Compound; Case; Theory; Remark; Core-level N 1s binding-energy shift (relative to N bonded to C and W in gaseous W(NtBu)2(NMe2)2) [eV]
clean AlN(10-10); "N atom (in C10H24N3W; bonded to C and W) of reacted W(NtBu)2(NMe2)2 (split into C10H24N3W (on Al and N) and C2H6N (on Al)), coverage 0.59 per nm²"; PBEsol ΔSCF on r2SCAN+rVV10 geometries; "not checked against measurements; other products may be lower"; 0.91